{"formula": "RuIrCuZn", "sg": "F-43m, No. 216", "xc": "PBEsol", "remark": "doubtful: the average over energy may be far from the value at the Fermi level itself, and can even change the other way", "DOS near E_F (about ±0.2 eV) [states/eV per atom]": 0.919}
{"formula": "YNi", "sg": "P6_3/mmc, No. 194", "xc": "rev-vdW-DF2+SOC", "DOS near E_F (about ±0.2 eV) [states/eV per atom]": 0.610}
{"formula": "MoPd8", "sg": "I4/mmm, No. 139", "case": "+1.5% biaxial strain in the (001) plane", "xc": "optB88-vdW", "remark": "doubtful: the average over energy may be far from the value at the Fermi level itself, and can even change the other way", "DOS near E_F (about ±0.2 eV) [states/eV per atom]": 0.884}
{"formula": "Sc5Ag4Al", "sg": "P4/mmm, No. 123", "xc": "WC", "remark": "doubtful: the average over energy may be far from the value at the Fermi level itself, and can even change the other way", "DOS near E_F (about ±0.2 eV) [states/eV per atom]": 0.777}
{"formula": "Y3PdIn5", "sg": "P-62m, No. 189", "xc": "AM05", "DOS near E_F (about ±0.2 eV) [states/eV per atom]": 0.324}
{"formula": "Ba2TiNbO6", "sg": "P4/mmm, No. 123", "xc": "PBEsol", "DOS near E_F (about ±0.2 eV) [states/eV per atom]": 0.204}
{"formula": "YCuO3", "sg": "Pm-3m, No. 221", "xc": "r2SCAN", "DOS near E_F (about ±0.2 eV) [states/eV per atom]": 0.199, "G_VRH [GPa]": 95.74, "VRH Young's modulus [GPa]": 248.6, "elastic stiffness constant C11 [GPa]": 381.4, "elastic stiffness constant C12 [GPa]": 117.1, "elastic stiffness constant C44 [GPa]": 77.00}
{"formula": "Ta3Cu5", "sg": "P4/mmm, No. 123", "xc": "r2SCAN", "DOS near E_F (about ±0.2 eV) [states/eV per atom]": 0.774}
{"formula": "CuRhAl4", "sg": "Cmmm, No. 65", "xc": "HSE06", "DOS near E_F (about ±0.2 eV) [states/eV per atom]": 0.080}
{"formula": "Pd3Co2In2", "sg": "C2/m", "case": "+3% biaxial strain in the (100) plane, other dimensions held", "xc": "PBEsol", "remark": "doubtful: the average over energy may be far from the value at the Fermi level itself, and can even change the other way", "DOS near E_F (about ±0.2 eV) [states/eV per atom]": 0.910}
{"formula": "Ti4Ge2SnPb", "sg": "P2/m", "xc": "r2SCAN", "DOS near E_F (about ±0.2 eV) [states/eV per atom]": 0.606}
{"formula": "Zr4SnC2Se", "sg": "P-6m2, No. 187", "case": "-1.5% biaxial strain in the (0001) plane", "xc": "HSE06", "DOS near E_F (about ±0.2 eV) [states/eV per atom]": 0.304, "elastic strain energy [meV atom⁻¹]": 7.189, "average in-plane stress (tensile positive) [GPa]": -4.479}
{"formula": "IrPd3", "sg": "Pm-3m, No. 221", "xc": "HSE06", "remark": "doubtful", "DOS near E_F (about ±0.2 eV) [states/eV per atom]": 0.710, "mean carrier speed at the Fermi energy [10⁵ m/s]": 5.588}
{"formula": "InMn2Rh3", "sg": "P4/mmm, No. 123", "case": "+0.8% uniaxial strain along [001]", "xc": "PBEsol", "DOS near E_F (about ±0.2 eV) [states/eV per atom]": 0.624, "electron spin polarization in an energy window around E_F [%]": 76.30, "maximum local spin moment [μ_B]": 3.421, "E_MCA (positive: easy axis, negative: easy plane) [meV atom⁻¹]": 0.097, "MAE density (easy axis if positive) [MJ/m³]": 1.079, "μ_orb of the most magnetic element [μ_B]": 0.028}
{"formula": "Ag2NiAu", "sg": "P4/mmm", "case": "at 6 GPa", "xc": "HSE06", "remark": "doubtful: the average over energy may be far from the value at the Fermi level itself, and can even change the other way", "DOS near E_F (about ±0.2 eV) [states/eV per atom]": 0.319}
{"formula": "ScPt5In2", "sg": "I4/mmm", "xc": "SCAN+rVV10", "DOS near E_F (about ±0.2 eV) [states/eV per atom]": 0.321}